DFT results

AgLaO$_7$Ta$_2$ (I-4m2) (+2% [110] uniaxial strain, lateral dimensions fixed) was studied in PBE, where its elastic strain energy equals 3.374 meV atom⁻¹ and its uniaxial stress (tension positive) equals 4.026 GPa.